Simulation summary

Compound; Case; Method; Remark; Result
3C-carborundum; Ag_Si defect, 3C polytype, charge 0, spin 3/2, about Td symmetry, nucleus: Si with 4 C at 1.89 Å, 4.36 Å from the atom with the most spin, mean of 6 alike; PBEsol on HSE06 geometries; the isotropic part lacks core polarization; "²⁹Si a_iso 0.42 MHz; anisotropic ²⁹Si hyperfine constant b (A∥ = a + 2b) -0.10 MHz"
CH4 adsorbed on zinc-blende ZnS(110), with one H2S for each top Zn, a third of them split into SH and H; coverage 0.82 per nm², intact; rev-vdW-DF2//r2SCAN+rVV10; not checked against measurements; adsorbate binding energy E_b (more negative = stronger binding) -0.15 eV